{"formula": "Ir(111), with a quarter layer of O in fcc hollows (2×2)", "case": "C atom (bonded to 2 H and O, and to Ir of the surface) of intact adsorbed HCHO, coverage 0.98 per nm²", "xc": "r2SCAN ΔSCF on r2SCAN+rVV10 geometries", "remark": "at best metastable, as a reacted form is lower", "C 1s BE (vs. EF, one-point calibration to experiment) [eV]": 284.25}
{"formula": "bare CuO(111)", "case": "reaction Cu* + 2 HCl(g) + NH3(g) → Cu vacancy holding 2 H + CuCl2(NH3)(g) at a top Cu atom (originally bonded to 3 O), 1.39 nm² cell", "xc": "RPBE//r2SCAN+rVV10", "remark": "not checked against measurements; another spin state is close in energy; its electronic state is in doubt; r2SCAN+rVV10 distorts this crystal's cell", "net reaction energy per atom removed [eV]": -1.54}